## Rb2SnBr2I2 (#139)
HSE06 hybrid DFT results
Debye characteristic temperature from elastic data: 116.5 K